{"formula": "beta-Ga2O3", "sg": "C2/m", "case": "point defect v_O, O site type: 3 × Ga at mean 1.91 Å, spin polarization 0 μB at q = +2 and 1 μB at q = +1, metastable minimum used for q = +2", "xc": "HISS", "remark": "one charge is never the lowest (negative U); this method missed its lab check", "ε(+/2+) − Ev [eV]": 3.86, "Ec − ε(+/2+) [eV]": 1.53}
{"formula": "gas-phase reaction XeF2 → XeF + F", "xc": "a collision-limit estimate on ωB97M-V//PBE0-D3(BJ)", "remark": "not checked against measurements", "upper limit of log10 k∞ (k∞ in s⁻¹) at 200 °C": -7.8, "upper limit of log10 k∞ (k∞ in s⁻¹) at 300 °C": -3.4, "upper limit of log10 k∞ (k∞ in s⁻¹) at 400 °C": -0.3}
{"formula": "a-Si3N4 with an areal density of 4.3 per nm² for NH2 and 4.3 per nm² for NH", "case": "reaction N-[C6H12BO2]* + MoCl5 → N-MoCl4* + [C6H12BO2]Cl at a full inhibitor layer of pinacolborane (bound by HBpin + H* → BC6H12O2* + H2; 1.7 per nm²), less one molecule per cell,, 1.16 nm² surface unit cell, gas-phase pressure of 10 Pa", "xc": "transition-state theory on r2SCAN+rVV10", "remark": "not checked against measurements; its edge-sharing tetrahedra may be unusually reactive; one patch of a glass that a learned potential made; the slab has a lower form; with estimated vibrations", "log₁₀ of the Arrhenius prefactor for the surface reaction starting from the adsorbed state, in s⁻¹, at 400 °C": 13.2, "log10 k_fwd (k_fwd in s⁻¹, adsorbed reactant) at 400 °C": -12.0}
{"formula": "the reaction Al(CH3)3* → Al(CH3)2* + CH3* on Al-terminated RuAl(100) precovered with 2.5 acac per nm²", "case": "1.61 nm² cell, acac: acetylacetonate", "xc": "harmonic transition-state theory on rev-vdW-DF2", "remark": "this method missed its lab check on clean surfaces' barriers; may be too fast, as any rise to the separated fragments isn't counted", "log10 of the forward rate constant in s⁻¹ at 200 °C": -3.8, "log10 of the forward rate constant in s⁻¹ at 300 °C": -1.0, "log10 of the forward rate constant in s⁻¹ at 400 °C": 0.9, "log₁₀ of the reaction probability per gas-surface collision at 300 °C, without blocking by the layer": -7.1}
{"formula": "Cu_1 on clean AlN(10-10)", "xc": "transition-state theory on PBEsol with r2SCAN+rVV10's prefactor", "remark": "the same calculation in r2SCAN+rVV10 missed its lab check on barriers", "adatom hop rate per path along the easy diffusion direction at 25 °C [s⁻¹]": 39000, "adatom hop rate per path along the easy diffusion direction at 100 °C [s⁻¹]": 1.6e+06, "adatom hop rate per path along the easy diffusion direction at 250 °C [s⁻¹]": 1.1e+08, "adatom hop rate per path along the easy diffusion direction at 400 °C [s⁻¹]": 1.2e+09}
{"formula": "bare copper(111)", "case": "SiH2I2 adsorbed, 0.88 nm² surface unit cell", "xc": "r2SCAN+rVV10", "remark": "the adsorbed molecule has a nearly broken bond", "d(Si_ads–Cu_surf), shortest [Å]": 2.38, "d(I_ads–Cu_surf), shortest [Å]": 2.66, "maximum fractional increase in the molecule's Si-I bond length upon adsorption [%]": 22, "net Bader charge of the adsorbed molecule [e]": -0.34}
{"formula": "P at the Rh(111)/N-terminated wurtzite AlN(000-1) coincidence interface", "case": "one impurity atom per 0.75 nm², near-coincidence match of 4:3 surface cells, in-plane rotation 30°, misfit accommodated by straining AlN -0.1% and -0.1%", "xc": "RPBE", "remark": "not checked against measurements; an idealized interface, with no sites tried inside the AlN", "segregation energy at the most stable site, relative to a substitutional site in bulk Rh (negative = favorable segregation) [eV]": -1.64}
{"formula": "amorphous multicomponent oxide with In, Ga and Zn cations in a mole ratio of 2:1:2", "case": "O atom (neighbours Zn at 2.01 Å (which has 4 O), Zn at 2.03 Å (4 O), In at 2.14 Å (5 O), In at 2.31 Å (4 O); 2.43 Å from the defect) at an O vacancy (charge 0; the missing O was bonded to 3 In and 1 Ga; nearest metals Ga at 1.6 Å, In at 1.9 Å, In at 2.4 Å, In at 2.4 Å and Ga at 3.5 Å)", "xc": "r2SCAN with half a core hole", "remark": "such values missed their lab check; a learned potential made the glass", "O K-edge absorption onset shift relative to the same atom without the defect [eV]": -0.10, "centre-of-gravity shift of the O K-edge absorption spectrum with respect to the same atom in the defect-free cell [eV]": -0.31}